We ran rev-vdW-DF2 on solid Al2(C7H8NO)2(Me)4 (C7H8NO has SMILES CC([O-])c1ccccn1) (molecular crystal, space group P2/c, Z = 2 in the primitive cell, hypothetical structure based on the Ga analogue) and found that its closest approach of aluminum and carbon atoms in different molecules is 4.23 angstrom.